Computed values

Formula  Symmetry  Case  Functional  Remark  Result
the gas-phase reaction HfCp2I2 → HfCp2I + I  -  -  ωB97M-V//PBE0-D3(BJ)  not checked against measurements  bond dissociation energy at 298 K (as an enthalpy) 293.4 kJ mol⁻¹; Gibbs energy change on reaction at 298 K and 1 bar 252 kJ mol⁻¹; Gibbs energy change on reaction at 500 K and 1 bar 224 kJ mol⁻¹; Gibbs energy change on reaction at 700 K and 1 bar 195 kJ mol⁻¹
monoclinic HfO2  P2_1/c  Te dopant on an O site, O site surrounded by 4 Hf atoms averaging 2.20 Å away, m_tot(q = +3) = 1 μB, m_tot(q = +2) = 0 μB, q = +2 not in its ground-state configuration  DD-r2SCAN  it has rearranged away from the named sites; one charge is never the lowest (negative U); the host also self-traps holes; such values missed their lab check  emission FWHM at 0 K for hole capture in charge state +2 0.49 eV
an isolated pair of neutral Cs and W atoms  -  lowest electronic state found, spin-unrestricted  scalar-relativistic r2SCAN  -  ⟨S²⟩ at 1.5 Å 3.76; ⟨S²⟩ at 1.6 Å 3.77; ⟨S²⟩ at 1.8 Å 3.78; ⟨S²⟩ at 2 Å 8.78; ⟨S²⟩ at 2.2 Å 8.80; ⟨S²⟩ at 2.4 Å 8.81
amorphous Ta2O5 with 4.7 OH per nm²  -  reaction O-H* + Ru(PhEt)(Et-chd) → O-Ru(PhEt)(Et-chd·H)* (Ru(PhEt)(Et-chd) = (1-ethyl-1,4-cyclohexadiene)(ethylbenzene)ruthenium), 1.27 nm² cell, gas at 10 Pa  transition-state theory on r2SCAN+rVV10  this method missed its lab check on sticking probabilities; a lower path may exist; a structure isn't fully relaxed; one patch of a glass that a learned potential made; the path runs on past a lower product; the product can fall back, so it assumes a further step that takes 1 s; the slab has a lower form; with estimated vibrations  log10(net TOF / s⁻¹) at 150 °C, without competing reactions -6.6; log10(net TOF / s⁻¹) at 250 °C, without competing reactions -7.0; log10(net TOF / s⁻¹) at 350 °C, without competing reactions -8.4; log10(net TOF / s⁻¹) at 450 °C, without competing reactions -9.4
gas-phase reaction Mo(MeCp)(CO)2(NO) + C6H5OH → Mo(OC6H5)(CO)2(NO) + MeCpH  -  second reactant: a molecular model of a phenolic hydroxyl; surface modeled: an oxidised carbon mask, or a resist; MeCpH: 1-methylcyclopentadiene  ωB97X-D3(BJ)  -  S(TS) − S(separated reactants) at 298 K and 1 bar on the singlet spin surface -180.9 J/(mol K); ΔE_ZPE (singlet TS minus separated reactants) -12.9 kJ mol⁻¹
amorphous Si3N4 with 4.3 NH2 and 4.3 NH per nm²  -  reaction C2F3O2* + H2O → CF3COOH + OH* at a full inhibitor layer of CF3COOH (bound by CF3COOH + NH2* → C2O2F3* + NH3; 3.4 per nm²), 1.16 nm² cell  r2SCAN+rVV10  one patch of a glass that a learned potential made; the slab has a lower form  dTS(H–O) of the bond formed in the reaction 1.21 Å; dTS(O–Si) of the bond formed in the reaction 1.76 Å; O–H separation at the saddle point for the bond that breaks 1.19 Å; O–Si separation at the saddle point for the bond that breaks 1.97 Å; lower bound on the imaginary frequency along the reaction coordinate at the transition state 278 cm^-1; zero-point vibrational energy (ZPVE) correction to the transition-state energy vs separated reactants 0.04 eV
alpha-AlF3 (01-12), 5-fold coordinated site  -  reaction Al(hfac)3* → Al vacancy + Al(hfac)3(g) at a top Al atom (originally bonded to 5 F), 1.92 nm² surface cell  RPBE//r2SCAN+rVV10  not checked against measurements; a state may be metastable  E_des(etch product) -1.88 eV
unimolecular decomposition of the isolated WCl3(NH2) cation to WCl3 + NH2⁺  -  -  ωB97M-V//ωB97X-D3(BJ)  not checked against measurements  0 K dissociation energy 7.23 eV
TiSi2  Fddd  Mg on Ti's site, rich limits set by the pure elements or spontaneous vacancies, ignoring other compounds  PBEsol on r2SCAN geometries  not checked against measurements  defect formation energy of dissolved Mg, Ti-rich chemical potentials, bulk Mg reference 3.07 eV; defect formation energy of dissolved Mg, Si-rich chemical potentials, bulk Mg reference 1.06 eV
amorphous InGaO_x (In/Ga = 1/5)  -  Ga atom (neighbours O at 1.82, 1.84, 1.86 and 1.91 Å; nearest metal Ga at 3.05 Å; 3.73 Å from the defect) at an O vacancy (charge +1; the missing O was bonded to 1 In and 2 Ga; nearest metals Ga at 1.6 Å, Ga at 1.7 Å, In at 2.6 Å, Ga at 3.3 Å and In at 3.7 Å)  r2SCAN  not checked against measurements; a learned potential made the glass; this method's Ga and In couplings were 30 to 70% too small in two measured radicals; the isotropic part lacks core polarization; this form is never the stable one in HSE06  ⁶⁹Ga isotropic HFC constant 74.3 MHz; ⁶⁹Ga principal hyperfine coupling (smallest in magnitude) 70.3 MHz; intermediate-magnitude principal value of the ⁶⁹Ga hyperfine tensor 70.9 MHz; largest-magnitude ⁶⁹Ga A-tensor principal component 81.6 MHz
fcc Ag symmetric tilt Σ5 (310)/[001] GB with Ni solute  -  one solute per 1.07 nm² of GB, occupying the most loosely packed Ag site  r2SCAN  this method missed its lab check  E_seg relative to a substitutional site in bulk Ag (negative if bound) 0.58 eV
the gas-phase dissociation IrCp(PH3) → Ir(PH3) + Cp  -  -  ωB97M-V//ωB97X-D3(BJ)  not checked against measurements  BDE at 0 K 3.25 eV
rhombohedral ZnInGaO4  R3m  As dopant on a Ga site, modeled as ordered, uncharged defect  r2SCAN + T-matrix  not checked against measurements; the real, disordered material conducts heat much less well; rough, as an atom is too loosely held to be harmonic  phonon frequency at the scattering resonance 1.8 THz
amorphous phase of In-Ga-Zn-O with 2:1:2 cation stoichiometry  -  O atom (bonded to 4 In; 3.62 Å from the defect) at an O vacancy (charge +2; the missing O was bonded to 2 In and 2 Zn; nearest metals Zn at 1.8 Å, In at 2.3 Å, Zn at 2.9 Å, In at 2.9 Å and Zn at 3.2 Å)  LAK on r2SCAN geometries  such values missed their lab check; a learned potential made the glass  ¹⁷O quadrupole coupling C_Q (eQV_zz/h) -2.14 MHz
the gas-phase reaction GeCl3(OEt) → GeHCl3 + MeCHO  -  -  CCSD(T)//PBE0-D3(BJ)  not checked against measurements  reaction enthalpy ΔHr at T = 298 K 102.9 kJ mol⁻¹
Si  -  B-Mn pair (B_Si–Mn_i), charge 0, spin 2, about Cs symmetry, nucleus: Mn with 1 B at 2.25 Å and 9 Si at 2.41 to 2.81 Å, part of the defect and with the most spin  HSE06  transition-metal guests' couplings missed their lab check; the orbital term is left out, and may be large  ⁵⁵Mn Fermi contact parameter -108 MHz; ⁵⁵Mn anisotropic hyperfine coupling b (A∥ = a + 2b) -11.1 MHz
gas-phase dissociative ionization e⁻ + ZnEt(OSiMe3) → ZnEt⁺ + OSiMe3 + 2 e⁻  -  -  ωB97M-V//ωB97X-D3(BJ)  not checked against measurements  thermodynamic energy threshold E_thr at 0 K 11.52 eV
AlAs  -  Cd dopant on an Al site, using elemental reference phases for the atomic chemical potentials  HSE06  not checked against measurements  formation energy ΔEf with the Fermi level at the center of the bandgap 1.36 eV; most stable charge state with the Fermi level at midgap -1 e; defect formation energy at the valence band maximum (q = 0) 1.94 eV; defect formation energy at the valence band maximum (q = -1) 2.41 eV
clean TiN(100)  -  reaction Mo(PhEt)2 → C16H19Mo* + H* (by C-H scission, on the surface's metal atoms; Mo(PhEt)2 = bis(ethylbenzene)molybdenum) at a full inhibitor layer of 3-hexyne (bound by hexyne → C6H9* + ½ H2; 2.8 per nm²), less one molecule per cell,, 1.78 nm² supercell  r2SCAN+rVV10  not checked against measurements; a structure isn't fully relaxed; an unconfirmed saddle  apparent barrier (transition state vs. separated reactants) 0.40 eV; TS energy on the inhibited surface relative to that on the uninhibited surface, each at its best site 0.47 eV
the gas-phase dissociative electron attachment e⁻ + HfCl3(OEt) → HfCl3 + OEt⁻  -  -  r2SCAN-D4//ωB97X-D3(BJ)  not checked against measurements  thermodynamic energy threshold E_thr at 0 K 3.69 eV
interstitial O in amorphous In-Ga-Zn oxide (In:Ga:Zn = 2:3:1)  -  at a site where it rests at charge 0 as a peroxide ion, with O bonded to Ga at 1.93 Å, In at 2.18 Å, In at 2.41 Å, and O bonded to Ga at 2.04 Å, Ga at 2.25 Å  HISS  a learned potential made the glass; not checked against measurements, and a related check on crystals missed; a single hole may be bound too weakly; one site in one model  E_CBM - E(0/1-) 1.24 eV; E_CBM - E(1-/2-) 1.92 eV; E(0/1-) - E_VBM 2.42 eV; E(1-/2-) - E_VBM 1.73 eV
gaseous Ba(OH)⁺  -  singlet, cation of: hydroxobarium  ωB97X-D3(BJ)  -  harmonic frequency 1 of 4 (lowest to highest) 472 cm^-1; harmonic frequency 2 of 4 (lowest to highest) 486 cm^-1; harmonic frequency 3 of 4 (lowest to highest) 590 cm^-1; harmonic frequency 4 of 4 (lowest to highest) 3924 cm^-1
a shorted capacitor of polar (Pca21) Hf0.5Zr0.5O2 (001) between Si-ended WSi2(001) electrodes  -  8 cation planes thick, ordered alloy, tetragonal WSi2 strained to fit the film, abrupt single-domain model, polarization counted from cubic fluorite  RPBE on r2SCAN+rVV10 geometries  the same calculation in HSE06 missed its lab check  conduction-band offset from the electrode Fermi level (P away from the interface) 1.34 eV; electron barrier height for polarization directed toward the interface 1.92 eV; depth of the valence-band maximum below the electrode Fermi level (P away from the interface) 2.83 eV; EF − EV at the interface that the polarisation points towards 2.26 eV
gas-phase reaction MoF → Mo + F  -  -  PBE0-D3(BJ)  -  d_reactant(Mo-F), leaving ligand 1.891 Å; total Wiberg-Mayer bond order to the leaving ligand 0.79; relaxed force constant of the bond that breaks 363 N/m; QTAIM charge of the leaving ligand in the reactant -0.70 e; electronic dissociation energy to unrelaxed fragments 455 kJ mol⁻¹